Computed values

optB86b-vdW predicts that bilayer WSSe with the Se–Se interface (S–W–Se/Se–W–S) and AbA BcB stacking (1 GPa out-of-plane compression, bottom-to-top site notation, anions capitalized) (remark: not checked against measurements; sensitive to the choice of valence shells) has an interlayer spacing between the facing atomic planes of 3.125 Å. DD-r²SCAN gives a substitutional Bi atom adjacent to N in an interstitial position in diamond cubic elemental silicon [No. 227] (N↑ − N↓ equivalent to 0 μB at q = +2 and 1 μB at q = +1) a mass-weighted displacement ΔQ between the charge states (+2/+1) of 2.08 amu^½ Å and a largest displacement of an atom between the charge states (+2/+1) of 0.17 Å. DFT-r2SCAN gives an In atom (bonded to 5 O; 3.86 Å from the defect) at an O vacancy holding two H (charge 0; as two H on metals; the missing O was bonded to 2 In and 1 Ga; nearest metals In at 1.8 Å, Ga at 2.0 Å, In at 2.9 Å, Zn at 3.1 Å and In at 3.3 Å) in amorphous In-Ga-Zn oxide (In:Ga:Zn = 3:1:1) (remark: such values missed their lab check, which had only other elements; a learned potential made the glass; includes a lasting rearrangement of the glass) a quadrupole coupling C_Q of ¹¹⁵In of 312 MHz and a field-gradient asymmetry η of 0.48. RPBE//r²SCAN+rVV10 predicts that the etch step *AlF2 + *O + HF(g) + HF(g) → *AlF2-F + *O-H + HF(g) (HF splitting its H-F bond over AlF2 and O, with a second HF as the proton's relay) on fluorine-terminated α-phase Al2O3(0001), terminal F 5.1 nm⁻², bridging F 5.1 nm⁻² (A_cell = 1.37 nm²) (remark: not checked against measurements; a barrierless path may exist; a better way to the gas may need less; a higher saddle may lie on the way; other bonds change too; the molecule first splits at other atoms; the saddle covers only a later part of the step) has an overall barrier (largest rise from any state to a later one, desorption included) of 0.80 eV. optB88-vdW//rev-vdW-DF2 predicts that the reaction Hf(N(CH3)2)(NH2)(Cp)* → Hf(NH2)(Cp)* + N(CH3)2* on Hf/N-terminated HfN(100) (remark: the same calculation in rev-vdW-DF2 missed its lab check) has an activation barrier from the adsorbed reactant of 1.07 eV. a mean-field microkinetic model on RPBE//rev-vdW-DF2 (worse than guessing on published processes) predicts that thermal ALD of molybdenum on Mo(110) with MoI4 as the precursor, followed by CH3CH2I and then H2 (doses: 10 Pa for 2 s then 100 Pa for 10 s then 100 Pa for 10 s, with 5 s purges) (remark: this model missed its lab check; unlimited, CVD-like growth from an endless supply of gas, with solid C favoured; not yet steady) has a net Mo growth per cycle (400 °C) of 1300 atoms/nm². HSE06 on r²SCAN geometries gives an O atom (bonded to 2 Ga and 1 Zn; 3.90 Å from the defect) at an O vacancy (charge 0; the missing O was bonded to 2 In, 1 Ga and 1 Zn; nearest metals Zn at 1.7 Å, In at 2.1 Å, In at 2.1 Å, Ga at 2.5 Å and In at 3.3 Å) in amorphous In-Ga-Zn-O (In:Ga:Zn = 1:2:1) (remark: such values missed their lab check; a learned potential made the glass) a quadrupole coupling C_Q of ¹⁷O of 5.24 MHz. DFT-r2SCAN gives Zr at the Σ13 (431)[-111] STGB in fcc Cu (solute swapped for a Cu atom 1.6 Å from the plane of the boundary, one per 0.98 nm² of boundary area) (remark: this method missed its lab check) a segregation energy from a substitutional site in bulk Cu (negative if bound) of -1.14 eV. PBE0-D3(BJ)//ωB97X-D3(BJ) predicts that the gas-phase abstraction Hf(N(CH3)2)3Cp + H → Hf(CH3NCH2)(N(CH3)2)2Cp + H2 (remark: the same calculation in ωB97M-V missed its lab check on activation energies) has an activation enthalpy at 298 K (from separated reactants, doublet path) of -8.0 kJ/mol. DD-PBE0 on HSE06 geometries gives O-site N adjacent to Ge-site Y in α-quartz germanium(IV) oxide [No. 152] (charge 0, spin 1, about C1 symmetry, nucleus: O with 2 Ge at 1.73 to 1.74 Å, 2.78 Å from the atom with the most spin) an isotropic ¹⁷O hyperfine coupling a of -5.08 MHz, an axial ¹⁷O hyperfine coupling b (A∥ = a + 2b) of -1.28 MHz, a quadrupole coupling eQVzz/h of ¹⁷O of -7.76 MHz and a net spin on the atom (in its Voronoi cell) of 0.015 electrons. DFT-HSE06 gives Si-site Ge adjacent to Si-site P in beta-trisilicon tetranitride (N↑ − N↓ equivalent to 1 μB at q = -2 and 0 μB at q = -3) (remark: it has rearranged away from the named sites; one charge is never the lowest (negative U); the pair isn't bound at some charges) a mass-weighted displacement ΔQ between the charge states (-2/-3) of 2.23 amu^½ Å and a largest displacement of an atom between the charge states (-2/-3) of 0.28 Å. DFT-r2SCAN predicts that Hf-substituted wurtzite AlN (cation-site fraction 6.25%) with compensating cation vacancies (cation-site fraction 2.08%) (-1% biaxially strained (0001) film, disorder represented by a single Al44Hf3N48 SQS, concerted polarization flip through the flat-layered hexagonal structure) (remark: not checked against measurements) has a switching barrier of 427.7 meV per formula unit, an energy of the reversed state relative to the start, with the dopants left in place of 2.9 meV per formula unit and a spontaneous polarization (half the charge switched along c) of 133.0 μC/cm².